DFT results

Q: What does PBE+D3(BJ) give for a Cr(V) center in S2 Te2 V1 W1 [P6̄m2] (sublattice concentration 1/4)?
A: The density of states within about 0.4 eV of the Fermi level is 0.411 states/eV per atom, the spin polarisation near the Fermi level is -29.43 %, the net spin moment of the cell is 2.734 μB and the largest spin moment on one atom is 1.207 μB.

Q: What does DFT-r2SCAN give for a Ti(V) center in Mn1 O4 V1 [Cmmm] (doped with 12.5% titanium)?
A: The density of states within about 0.4 eV of the Fermi level is 0.227 states/eV per atom, the spin polarisation near the Fermi level is 85.07 %, the net spin moment of the cell is 31 μB and the largest spin moment on one atom is 2.635 μB.

Q: What does DFT-PBE give for a neutral Al vacancy (site 2 of 3) in TiNbAl6 [Cmmm] (48-atom cell)?
A: The density of states within about 0.4 eV of the Fermi level is 0.423 states/eV per atom.

Q: What does DFT-PBE give for a Fe(Ni) center in Ca1 Ni1 P2 Zn1 [I4̄m2] (sublattice concentration 1/5)?
A: The density of states within about 0.4 eV of the Fermi level is 0.424 states/eV per atom, the spin polarisation near the Fermi level is -1.59 %, the net spin moment of the cell is 1.571 μB and the largest spin moment on one atom is 1.537 μB.

Q: What does LAK give for Hf5CN4 [Immm]?
A: The density of states within about 0.4 eV of the Fermi level is 0.258 states/eV per atom.

Task: estimate the DFT (LDA) result for Hg1 Pd6 Zn1 [P6̄m2] (remark: doubtful).
Answer: density of states within about 0.4 eV of the Fermi level 0.804 states/eV per atom

Q: What does DFT-PBEsol give for an Ag(Fe) center in FeAl₂O₄ (iron(II) aluminate) [I4₁/amd] (sublattice concentration 1/4) (remark: doubtful)?
A: The density of states within about 0.4 eV of the Fermi level is 0.275 states/eV per atom and the spin polarisation near the Fermi level is -34.01 %.

Task: estimate the DFT-PBEsol result for a C(N) center (next to 1 Hf, 2 Ti and 3 Zr) in Hf1 N7 Ti2 Zr4 [Cm] (doped with 14.3% carbon).
Answer: density of states within about 0.4 eV of the Fermi level 0.339 states/eV per atom

Q: What does DFT-r2SCAN give for a neutral Ti vacancy in FeTi [Pm-3m] (32-atom cell)?
A: The density of states within about 0.4 eV of the Fermi level is 0.365 states/eV per atom.

Task: estimate the DFT-PBE result for Mn substituting for Ni in NiSi2 [Fm-3m] (1 in 8).
Answer: density of states within about 0.4 eV of the Fermi level 0.238 states/eV per atom

Q: What does optB86b-vdW give for Mo1 Se4 Zr1 [P6̄m2]?
A: The density of states within about 0.4 eV of the Fermi level is 0.250 states/eV per atom.

Q: What does MS2 give for Ga1 In1 Sb2 [R3m] (remark: doubtful)?
A: The density of states within about 0.4 eV of the Fermi level is 0.051 states/eV per atom.

Task: estimate the DFT-r2SCAN result for a W(Nb) center in Hf2 N6 Nb1 Ta3 [P6̄m2] (sublattice concentration 1/4).
Answer: density of states within about 0.4 eV of the Fermi level 0.269 states/eV per atom

Task: estimate the rVV10 result for Ge1 Sn3 [P4̄m2].
Answer: density of states within about 0.4 eV of the Fermi level 0.151 states/eV per atom and energy of mixing from Ge and Sn in the Fd-3m structure 31.02 meV/atom

Q: What does DFT (LDA) give for a neutral Alᵢ center in Al1 Bi2 Ga1 [P3m1] (36 atoms/cell) (remark: doubtful)?
A: The density of states within about 0.4 eV of the Fermi level is 0.142 states/eV per atom.

Q: What does DFT (LDA) give for a Sb(Ir) center in rutile iridium dioxide (doped with 25% antimony) (remark: doubtful: the average over energy may be far from the value at the Fermi level itself, and can even change the other way)?
A: The density of states within about 0.4 eV of the Fermi level is 0.390 states/eV per atom.

Task: estimate the DFT-PBE result for a neutral Pt(Ni) center (site 3 of 3) in Ni3 Pt1 Si4 [Pm] (32 atoms/cell).
Answer: density of states within about 0.4 eV of the Fermi level 0.273 states/eV per atom

Q: What does DFT-PBE give for an In(Mg) center (site 1 of 4) in Cu1 Mg6 Sn1 [Amm2] (doped with 8.33% indium)?
A: The density of states within about 0.4 eV of the Fermi level is 0.392 states/eV per atom.

Q: What does DFT-PBEsol give for a neutral V(Al) center (site 4 of 5) in Al10 Mo1 W1 [P312] (36 atoms/cell)?
A: The density of states within about 0.4 eV of the Fermi level is 0.288 states/eV per atom.

Task: estimate the DFT-r2SCAN result for a neutral C(Si) center in C1 Si1 Zr2 [Pmc2₁] (32 atoms/cell).
Answer: density of states within about 0.4 eV of the Fermi level 0.305 states/eV per atom

Task: estimate the GFN1-xTB (tight binding) result for B2NAs [P1].
Answer: density of states within about 0.4 eV of the Fermi level 0.189 states/eV per atom

Task: estimate the DFT-PBEsol result for a neutral V(Si) center (site 3 of 4) in C3 Ge2 Si4 Sn1 [Cm] (30 atoms/cell).
Answer: density of states within about 0.4 eV of the Fermi level 0.258 states/eV per atom

Task: estimate the DFT-r2SCAN result for a Mn(Ta) center in Cr4 Nb1 Ta1 [F4̄3m] (sublattice concentration 1/4).
Answer: density of states within about 0.4 eV of the Fermi level 0.803 states/eV per atom, spin polarisation near the Fermi level 6.13 %, net spin moment of the cell 4.605 μB and largest spin moment on one atom 3.598 μB

Q: What does PBE+D3(BJ) give for Ag1 Ga1 O1 Se1 [R3m]?
A: The density of states within about 0.4 eV of the Fermi level is 0.260 states/eV per atom.